Computed values

## wurtzite aluminum nitride in P63mc, calcium–vacancy complex (Ca_{Al}–V_{Al}), spin-polarized, total moment 1 μB at charge state -1 and 2 μB at charge state -2, not the lowest-energy structure but a metastable one at charge state -2
DD-r2SCAN results
remark: the pair isn't bound at some charges
(2−/−) thermodynamic transition level above the valence band edge: 4.65 eV
(2−/−) thermodynamic transition level below the conduction band edge: 2.00 eV

## β-gallium(III) oxide in C2/m, magnesium–sulfur complex (Mg_{Ga}–S_{O}), most stable geometry for each charge state
DD-r2SCAN results
remark: not checked against measurements
lowest principal elastic dipole moment at charge +3 and E_F = E_v (positive sign: defect expands the lattice): 11.9 eV
intermediate principal double-force moment of the defect (elastic dipole, positive = expansive), charge +3, Fermi level at the top of the valence band: 18.6 eV
highest principal component of the elastic dipole tensor, P_max (charge state +3, Fermi level at the valence band maximum, positive for expansion of the host): 35.9 eV

## transition state in the aqueous oxidation of the Si-Si bond of SiH(OSiH3)(SiH3)-SiH3 (a cluster model of silicon's native oxide) by H2O2 with HCl, 3 further explicit waters, etchant at 1 mol/L, its parts already together, one-step oxidation; at this point: 2 Si-O bonds form, Si-Si breaks, O-O breaks and 2 H transfers
B3LYP-D4/C-PCM results
Si-Si bond distance (bond to the leaving group): 2.398 Å
magnitude of the unstable-mode frequency: 373 cm⁻¹
Si-O distance (forming bond): 1.861 Å
entering group–reaction centre–leaving group angle: 79 deg

## slab model of the orthorhombic Pca21 HfO2 (101) surface (free-standing, 8 cation layers), polar axis along c, under +1.5% biaxial strain, clean surfaces
r2SCAN+rVV10 results
remark: not checked against measurements; includes the effect of the field from its faces' net charge; it may have no barrier to the lower form; only metastable
excess normal force per unit width per face along the 5.09 Å cell edge (positive in tension): -4.61 N/m
excess stress per surface transverse to the 5.09 Å cell edge (positive values tensile): 0.07 N/m
magnitude of the excess shear stress per face along the 5.09 Å cell edge: 0.65 N/m

## amorphous 1:1:2 indium-gallium-zinc oxide, Ga atom (bonded to 4 O; 3.04 Å from the defect) at interstitial H (charge -1; as a hydroxyl; nearest metals Zn at 2.4 Å, Zn at 2.5 Å, Zn at 2.5 Å, Ga at 2.5 Å and Zn at 2.9 Å)
DFT (r2SCAN) results
remark: not checked against measurements; a learned potential made the glass; it may ionize in a larger cell; metals trap two of the electrons, and in HSE06 such forms are almost never as stable as charge +1; without the cell's charged background, about 0.2 eV higher per unit of positive charge; with the core hole its sign may differ
initial-state ΔBE(Ga 1s) vs. the Ga mean in the defect-free film: 0.23 eV
initial-state gallium 1s core-electron binding energy minus that of the same atom without the defect: 0.19 eV

## CH3OH* → CH3O* + H* on Ru(0001) precovered with 11.8 F/nm², supercell area of 1.02 nm²
harmonic transition-state theory on r2SCAN+rVV10//rev-vdW-DF2 results
remark: the same calculation in rev-vdW-DF2 missed its lab check on clean surfaces' barriers; the barrier may be too high, as the path starts above the reactants' lowest state
decadic logarithm of the forward rate coefficient in s⁻¹ at 200 °C: -8.0
decadic logarithm of the forward rate coefficient in s⁻¹ at 300 °C: -4.2
decadic logarithm of the forward rate coefficient in s⁻¹ at 400 °C: -1.5
log10 of the reverse reaction rate per site in s⁻¹ at unit coverages and 300 °C: 2.7
log10 of the reactive uptake coefficient at 300 °C, excluding site blocking by the layer: -8.7

## noncrystalline SiO2 with a mixed termination of Me3SiO (2.1 per nm²) and OH (2.1 per nm²), etch step (*O)3Si(OSi(CH3)3) + HCl(g) → (*O)3SiCl + Si(CH3)3(OH)(g) (HCl replacing OSi(CH3)3), four-coordinate Si site, Si-O = 1.59/1.61/1.65/1.65 Å in the initial state, 1.59 Å bond dissociates, 1.45 nm² periodic cell
r2SCAN+rVV10 results
remark: one patch of a glass that a learned potential made; one site of one small amorphous model; the saddle covers only a later part of the step; so low a frequency is only rough
lower bound for the imaginary wavenumber at the transition state: 53 cm⁻¹

## N2O* → NO* + N* on Mo(110) precovered with 1.7 C6H6/nm², supercell area of 1.75 nm²
harmonic transition-state theory on r2SCAN+rVV10//rev-vdW-DF2 results
remark: the same calculation in rev-vdW-DF2 missed its lab check on clean surfaces' barriers; an adsorbed state may be short-lived; it may split as it lands; the barrier may be too high, as the path starts above the reactants' lowest state; the layer rearranges into a higher form than its reference, and a lower one may exist; a lower path, on which other bonds change too, may exist
decadic logarithm of the forward rate coefficient in s⁻¹ at 200 °C: 4.6
decadic logarithm of the forward rate coefficient in s⁻¹ at 300 °C: 6.1
decadic logarithm of the forward rate coefficient in s⁻¹ at 400 °C: 7.2

## Sr-Si co-doped h-BN-like AlN (4.17% Sr, 4.17% Si of cation sites), constrained to be planar, unstressed, disorder represented by a single Al44Sr2Si2N48 quasirandom cell
r2SCAN+rVV10 results
effective coordination number of N: 4.4
average bond distance of N to its bonded neighbors: 1.945 Å

## amorphous 3:1:1 indium-gallium-zinc oxide, In atom (bonded to 4 O and 1 H; to 5 O without the defect; 1.86 Å from the defect) at interstitial H (charge -1; as H on metal; nearest metals In at 1.8 Å, In at 1.9 Å, In at 3.1 Å, In at 3.3 Å and Ga at 3.4 Å)
HSE06 on r2SCAN geometries results
remark: such values missed their lab check, which had only other elements; a learned potential made the glass; usually not the lowest form at this charge
¹¹⁵In NMR quadrupolar coupling parameter C_Q: -223 MHz

## ordered Hf0.5Zr0.5O2 in P21, indium-for-hafnium substitution (In_{Hf}), ordered phase of the alloy
DD-RSH-CAM results
remark: this method missed its lab check
(−/+) thermodynamic transition level below the conduction band edge: 5.05 eV

## amorphous 1:2:1 indium-gallium-zinc oxide, Ga atom (bonded to 4 O at 1.81 to 1.92 Å), quenched sample no. 7, free of defects
DFT (r2SCAN) results
remark: such values missed their lab check; a learned potential made the glass; the sign means little, as η is near 1
⁷¹Ga quadrupolar coupling constant C_Q: -17.4 MHz
quadrupolar asymmetry parameter η_Q: 0.97